Simulation summary

Cd4SnS3Te2 (space group I4mm); SevenNet-l3i5 (machine-learned potential) (remark: doubtful: it relaxed to a cell whose proportions differ from the given one's by over 8%); cell volume per atom 25.8 Å³ per atom
ZrN (space group F-43m); r²SCAN; average DOS within approximately ±0.2 eV of the Fermi level 0.332 states/eV per atom; ⟨v_F⟩ 6.938 10⁵ m/s
YVN2Br2 (space group R3m); PET-OMAD-S+D3(BJ) (machine-learned potential) (remark: without LO-TO splitting); highest Γ-point phonon frequency 796 1/cm
Cd3In (space group Immm), uniaxially strained by +1.6% along [100], zero transverse strain; PET-MAD-S 1.6 (machine-learned potential); total energy per atom referenced to zero strain 1.951 meV atom⁻¹; uniaxial tensile stress (negative in compression) 1.592 GPa
Ge4Si5C3 (space group P3m1), 2 GPa; r²SCAN+D3(BJ) (remark: doubtful); average DOS within approximately ±0.4 eV of the Fermi level 0.124 states/eV per atom
Ti4Fe2O (space group C2/m); PET-OMAD-S (machine-learned potential); compression modulus 166 GPa
RbNaMnO3 (space group Cmcm); PBE+U; magnetic moment 0.00 μ_B/atom
Ti4PdPt3Sn4 (space group P-43m); PBEsol; c44 68.18 GPa; ν (Hill average) 0.324; polycrystalline longitudinal sound velocity 4.819 km/s; polycrystalline shear wave velocity 2.461 km/s; θ_D from the mean sound velocity 305.6 K